formula & symmetry & system & functional & theoretical energy gap [eV] \\
\hline
ordered Ba$_{3}$Sn$_{0.5}$Ge$_{0.5}$O & Fm-3m & - & DFT (LDA) & 0.00 \\
LiCuGa2Se4 & I-42m & - & DFT-HSE06 & 1.60 \\
HfWTi2C4 & R3m & - & DFT-PBEsol & 0.00 \\
Mg$_{2}$Zn$_{4}$SeTe$_{5}$ & P3m1 & keeping the Cd$_{2}$Zn$_{4}$SeTe$_{5}$ lattice & DFT-HSE06 & 1.66 \\